Compound	System	Functional	Remark	Result
wurtzite Al0.75Sc0.25N with 8.33% La on the cation sublattice	(0001) layer under equibiaxial strain of -2%, one Al32Sc12La4N48 special quasi-random cell, domain-wall-free polarity inversion through the h-BN-like layered structure	LDA	not checked against measurements	reaction energy of polarization switching, E_final − E_initial, without dopant rearrangement 19.9 meV per formula unit; P_s along c (ΔP/2) 122.2 μC/cm²
W (110), bare	reaction Mo(CO)6 → Mo(CO)5* + CO* at a full inhibitor layer of benzaldehyde (bound by benzaldehyde → C7H5O* + ½ H2; 2.0 per nm²), less one molecule per cell,, in-plane cell area 1.48 nm²	rev-vdW-DF2//r2SCAN+rVV10	not checked against measurements	final-state energy with products adsorbed, relative to reactants at infinite separation -5.29 eV